First-principles data

- tetragonal Sc2Au2Zn (space group P4/mbm): r2SCAN L* 78, CIELAB red-green coordinate a* -3, b* 3, CIELAB chroma C* 4
- orthorhombic TiTa2Ir (space group Ama2): r2SCAN imaginary dielectric function ε_2 (interband only) at 0.5 eV 83, imaginary dielectric function ε_2 (interband only) at 0.75 eV 51, imaginary dielectric function ε_2 (interband only) at 1 eV 43, imaginary dielectric function ε_2 (interband only) at 1.25 eV 36, imaginary dielectric function ε_2 (interband only) at 1.5 eV 40, imaginary dielectric function ε_2 (interband only) at 2 eV 38
- hexagonal Sc3IrZn3Ge2 (space group P-62m): r2SCAN Fermi-level density of states g(E_F) in the presence of SOC 0.46 per eV per atom
- CoPtF6 (space group R-3): HSE06 calculated direct band gap 3.57 eV, calculated SOC-corrected band gap 3.46 eV
- Ba2Sr3InAl5 (space group P-6m2): r2SCAN C11 56.5 GPa, C12 9.9 GPa, C13 22.0 GPa, C33 64.7 GPa, C44 12.1 GPa
- orthorhombic SrCo2In5 (space group Immm): r2SCAN (remark: metallic, and in good metals electrons carry most of the heat) B/G 1.67, speed of longitudinal sound waves 3.78 km/s, shear wave velocity 2.18 km/s, average elastic wave velocity v_m 2.42 km/s, Debye temperature (Θ_D) 255 K, minimum lattice thermal conductivity κ_min 0.56 W/(m·K)
- SrLaN4 (space group C2): r2SCAN reflectivity at 450 nm 36 %, reflectivity at 550 nm 56 %, reflectivity at 633 nm 63 %, reflectivity at 650 nm 63 %
- AgIn2Te3At (space group Cm): r2SCAN+rVV10 mean net atomic charge of Ag from Bader analysis 0.15 e, mean net atomic charge of In from Bader analysis 0.83 e, mean net atomic charge of Te from Bader analysis -0.50 e, mean net atomic charge of At from Bader analysis -0.31 e